Pb3SnTi2O9 (Cmmm) by MACE-MPA-0 (machine-learned potential) → energy of formation -2.13 eV per atom
defect chalcopyrite mercury indium selenide by PET-OMAD-S (machine-learned potential) → energy of formation -0.44 eV per atom
MgCu3S2Se2 (P3m1) by DFT-PBEsol → energy of formation -0.42 eV per atom
CdZn5O6 (P3m1) by DFT-PBEsol → energy of formation -1.37 eV per atom
ordered NbS1.5Se0.5 (P-3m1) by PET-OMAD-S (machine-learned potential) (remark: doubtful: it includes the strain energy of another functional's geometry) → energy of formation -1.06 eV per atom
ReBiO4 (Cmcm) by DFT (LDA) → energy of formation -1.81 eV per atom
ReSSe (P-3m1) by rSCAN (remark: doubtful: it includes the strain energy of another functional's geometry) → energy of formation -0.22 eV per atom
Zr3Si3N8 (R3) by PET-OMAD-S (machine-learned potential) → energy of formation -1.24 eV per atom
eta-AuSn4 (Ccce) by DFT-PBE → energy of formation -0.07 eV per atom [expt.: AuSn4 (phase not stated): formation enthalpy -9.25 kcal/mol (298.15 K)]
erbium cobaltite (ErCoO3) (Pnma) by PBE+U → energy of formation -2.67 eV per atom
Li2AsTaO6 (R3) by DFT-PBEsol (remark: doubtful: it includes the strain energy of another functional's geometry) → energy of formation -2.12 eV per atom
TiSiO4 (Cmmm) by DFT-PBEsol → energy of formation -2.90 eV per atom
AgBiO2 (C2/c) by DFT-r2SCAN → energy of formation -0.77 eV per atom
Mg2AsTe2 (P63/mmc) by optB88-vdW (remark: doubtful: it includes the strain energy of another functional's geometry) → energy of formation -0.32 eV per atom
MoReTe4 (Cm) by r2SCAN+rVV10 (remark: doubtful: it includes the strain energy of another functional's geometry) → energy of formation -0.08 eV per atom
PbSn4S5 (I4/mmm) by DFT-r2SCAN → energy of formation -0.45 eV per atom
zinc metastannate (ZnSnO3) (R3c) by DFT-PBEsol → energy of formation -1.46 eV per atom
Mg2SbBr (R-3m) by DFT-PBE → energy of formation -0.66 eV per atom
GeTiCSn (Pmm2) by DFT-PBE → energy of formation 0.36 eV per atom
HfZr2SnO8 (C222) by DFT-PBEsol → energy of formation -3.04 eV per atom
AgZn2InSe4 (Pm) by PET-MAD-S 1.6 (machine-learned potential) → energy of formation -0.65 eV per atom
AuScAg2 (Fm-3m) by DFT-PBEsol → energy of formation -0.34 eV per atom
TiZrVSi6 (P2) by DFT-PBEsol → energy of formation -0.58 eV per atom
MgAl4GeN6 (Cm) by DFT-PBEsol → energy of formation -1.22 eV per atom
CaLa4ZnSe8 (I-4) by PET-OMat-S (machine-learned potential) → energy of formation -1.75 eV per atom
CoAuIn2Al2 (R-3m) by MACE-MPA-0 (machine-learned potential) → energy of formation -0.21 eV per atom
SrCaPb2S6 (I-42m) by DFT (LDA) (remark: doubtful: it includes the strain energy of another functional's geometry) → energy of formation -1.02 eV per atom
InGaSe3 (C2/m) by DFT-r2SCAN → energy of formation -0.54 eV per atom
PtCuGa (F-43m) by PET-OMat-S (machine-learned potential) → energy of formation -0.13 eV per atom
Mg2MnOsO6 (P21/c) by PBE+U → energy of formation -2.19 eV per atom
Ge2N2O (Cmc21) by RPBE → energy of formation -0.34 eV per atom
PdNiZn2 (P4/mmm) by DFT-PBE → energy of formation -0.38 eV per atom